Calculated properties

NiSn3Ge8Te12 (P1) by r²SCAN+rVV10 => magnetic moment 0.00 μB/atom